DFT results

Calculations on VMo (P4/mmm) (3 + 3 superlattice) with PET-OMAD-S (machine-learned potential) yield a volume of 14 Å³ per atom.
Calculations on Ga1 La1 Pd2 (R-3m) with DFT-r2SCAN yield a volume of 21 Å³ per atom.
Calculations on Ba1 Cu2 Te2 (P-3m1) with DFT (LDA) yield a formation energy of -0.7 eV per atom.
With MACE-MPA-0 (machine-learned potential), we obtain for W2Ru (Cmmm) a volume of 15 Å³ per atom.